DFT results

* ZrPdBi (space group No. 51): vdW-DF2 mean density of states in a window of roughly ±0.4 eV centred on EF 0.796 states/eV per atom
* SrTaIr (space group P4/nmm), neutral Ta vacancy, 24-atom cell: DFT (r2SCAN) mean density of states in a window of roughly ±0.4 eV centred on EF 0.767 states/eV per atom
* Ta2WMoC4 (space group P3m1): DFT (r2SCAN) mean density of states in a window of roughly ±0.4 eV centred on EF 0.465 states/eV per atom
* PtTe₂ (space group No. 164), Na_Pt defect, substitution level 1/9: DFT (PBEsol) mean density of states in a window of roughly ±0.4 eV centred on EF 0.460 states/eV per atom
* BaIr₄Ge₆ (space group No. 121), V_Ge⁰ defect (site 2 of 2), supercell of 33 atoms: r2SCAN+SOC mean density of states in a window of roughly ±0.4 eV centred on EF 0.264 states/eV per atom
* Ba₂Au₅Ag₅ (space group No. 47): optB86b-vdW mean density of states in a window of roughly ±0.4 eV centred on EF 0.399 states/eV per atom
* Mn₂Fe₃Pt₂Ni₃ (space group No. 99), Au_Ni defect (site 2 of 3), x_Au = 8.33%: r2SCAN+rVV10 (remark: not the ground state) mean density of states in a window of roughly ±0.4 eV centred on EF 0.667 states/eV per atom, spin polarization P close to the Fermi level -53.95 %, total magnetic moment per cell 79.78 μB, maximum local spin moment 4.063 μB
* Zr₅Te₆ (space group No. 164), Cl_Te defect (site 1 of 3), substitution level 1/18: r2SCAN-L mean density of states in a window of roughly ±0.4 eV centred on EF 0.614 states/eV per atom
* Ca₂Au₃InGa₄ (space group No. 115): DFT (PBEsol) mean density of states in a window of roughly ±0.4 eV centred on EF 0.381 states/eV per atom
* La₂PtCu₃Al₄ (space group No. 115), Si_Al defect (site 2 of 3), substitution level 1/16: hybrid DFT (HSE06) mean density of states in a window of roughly ±0.4 eV centred on EF 0.509 states/eV per atom
* MgScZr₂ (space group No. 25): DFT (r2SCAN) mean density of states in a window of roughly ±0.4 eV centred on EF 1.040 states/eV per atom
* La₂Pd₃CuAl₄ (space group No. 115): r2SCAN+D3(BJ)-ATM+SOC mean density of states in a window of roughly ±0.4 eV centred on EF 0.681 states/eV per atom
* SrAu₁₀Zn₂ (space group No. 2), V_Au⁰ defect (14-fold site), supercell of 26 atoms: hybrid DFT (HSE06) mean density of states in a window of roughly ±0.4 eV centred on EF 0.244 states/eV per atom
* Y₃PdZn₃Ge₂ (space group No. 157), Zn_Ge⁰ defect, supercell of 54 atoms: hybrid DFT (HSE06) mean density of states in a window of roughly ±0.4 eV centred on EF 0.330 states/eV per atom
* A15 Nb3Pt (space group Pm-3n), Al substituting for Pt, 1 in 8: DFT (PBEsol) mean density of states in a window of roughly ±0.4 eV centred on EF 0.984 states/eV per atom
* CaLa2Zn (space group P4/mmm): DFT (r2SCAN) mean density of states in a window of roughly ±0.4 eV centred on EF 1.131 states/eV per atom